DFT results

| Compound | Symmetry | System | Theory | Remark | Result |
|---|---|---|---|---|---|
| SrTeO4(010) surface | No. 60 | - | r²SCAN+rVV10 | about 1.4 eV more on a face of like energy | semilocal electron affinity 2.70 eV; semilocal ionisation energy 5.92 eV |
| MgZnAl2GeTe3 | No. 25 | - | HSE06 hybrid DFT | - | calculated band gap 1.93 eV |
| double perovskite Sr2ScTaO6 | No. 14 | - | PBE0 | - | calculated least direct gap 5.94 eV; density 6.33 g/cm³; energy above competing phases -69 meV/atom |
| W5Mo11 | Pm | (110) surface | the study of adsorption in BEEF-vdW (on RPBE's structures) | - | spread of the adsorption energy of CO over BEEF-vdW's ensemble 0.20 eV |
| Eu2Te4O11 | No. 15 | - | r2SCAN meta-GGA | - | density 6.41 g/cm³; energy above competing phases -9 meV/atom; cohesive energy 4.41 eV/atom |
| KBa7Sr7Gd(O2)16 | P1 | - | HSE06 hybrid DFT | - | calculated band gap 4.69 eV |
| V10Re3Fe3Sb2 | No. 25 | - | r2SCAN meta-GGA | - | calculated band gap 0.00 eV |
| AsTeS2 | P1 | - | r²SCAN+rVV10 | - | magnetic moment 0.00 μB per atom |